| Compound | Space group | Case | Method | Remark | Result |
|---|---|---|---|---|---|
| CoNiAl2 intermetallic | No. 4 | - | r2SCAN meta-GGA | - | formation energy -0.49 eV/atom |
| WMoSeTe3 | No. 156 | neutral Te vacancy (site 3 of 3), simulation box of 24 atoms | HSE06@PBE | - | calculated gap between filled and empty levels 0.595 eV |
| Ca2I3Br | C2/m | - | DFT (PBEsol) | - | formation energy -1.88 eV/atom |
| ScGe2SbS5 | P3m1 | sheet, 2 layers | rev-vdW-DF2 | doubtful | electron affinity 6.62 eV |
| Rh3Te2 (rhodium telluride) | No. 63 | (100) surface, 3.7 Å thick layer | DFT (PBEsol) | - | surface energy 0.71 J/m2 |
| Ni3In2Sb2 (nickel indium antimonide) | No. 8 | (010) surface, 8.1 Å thick layer | DFT (PBE) | - | calculated band gap 0.00 eV |
| Mg2TeSe | P-4m2 | - | DFT (PBEsol) | - | calculated widest gap near the Fermi level 1.826 eV; calculated gap between filled and empty levels 1.826 eV |
| CdZnS2 | P3m1 | - | PBEsol+D3(BJ) | - | calculated widest gap near the Fermi level 1.282 eV; calculated gap between filled and empty levels 1.282 eV |
| niobium dioxide (100) surface | No. 12 | 18.4 Å thick layer | DFT (PBEsol) | - | work function 2.85 eV |
| α-LiSiNO | - | neutral native Li interstitial, simulation box of 32 atoms | PW91 | - | calculated widest gap near the Fermi level 4.541 eV; calculated gap between filled and empty levels 0.000 eV |
| Si4C3Ge | Cm | - | revPBE | - | density of states within about 0.2 eV of the Fermi level 0.140 states/eV per atom |
| InGaAlSbAs2 | No. 5 | - | DFT (PBEsol) | - | formation energy -0.22 eV/atom |